Computed values

iron monouranate (Pca21) by r2SCAN+U → sizes of spin moments (with spin-orbit coupling, Fe) 3.41 μB